{"formula": "AlHI2* on Al-terminated Ni2Al3(10-11)", "xc": "r2SCAN+rVV10//rev-vdW-DF2", "remark": "the same calculation in rev-vdW-DF2 missed its lab check", "adsorption energy, with more negative values meaning stronger binding [eV]": -2.81, "formation energy w.r.t. Al(s) + HI(g) + H2(g) [eV]": -4.27}